Simulation summary

r2SCAN meta-GGA run on Hf2IrCu (P4/mmm) finished: ω_p = 4.24 eV, Fermi-surface rms average of v_F = 4.05 ×10⁵ m/s, electrical resistivity times electron MFP = 12.6 ×10⁻¹⁶ Ω m², min. plasma freq. = 4.00 eV, maximum Drude plasma frequency = 4.68 eV, ρ_0λ along the best axis = 11.1 ×10⁻¹⁶ Ω m²
r2SCAN+rVV10 run on Li3Ba2HgSb4 (P-4m2) finished: ω_p = 4.34 eV, Fermi-surface rms average of v_F = 15.0 ×10⁵ m/s, electrical resistivity times electron MFP = 39.1 ×10⁻¹⁶ Ω m², min. plasma freq. = 0.24 eV, maximum Drude plasma frequency = 5.32 eV, ρ_0λ along the best axis = 26.1 ×10⁻¹⁶ Ω m²
r2SCAN meta-GGA run on Sr2Pd4AgSn3 (P-4m2) finished: ω_p = 4.76 eV, Fermi-surface rms average of v_F = 6.60 ×10⁵ m/s, electrical resistivity times electron MFP = 14.6 ×10⁻¹⁶ Ω m², min. plasma freq. = 3.63 eV, maximum Drude plasma frequency = 5.24 eV, ρ_0λ along the best axis = 12.0 ×10⁻¹⁶ Ω m²
r2SCAN meta-GGA run on CrSnSe2 (R-3m) finished: ω_p = 4.08 eV, Fermi-surface rms average of v_F = 6.61 ×10⁵ m/s, electrical resistivity times electron MFP = 23.8 ×10⁻¹⁶ Ω m², min. plasma freq. = 1.30 eV, maximum Drude plasma frequency = 4.91 eV, ρ_0λ along the best axis = 16.4 ×10⁻¹⁶ Ω m²